Task: estimate the HSE06 hybrid DFT result for ordered ZnSe0.8Te0.2 in No. 160.
Answer: calculated Eg 1.4 eV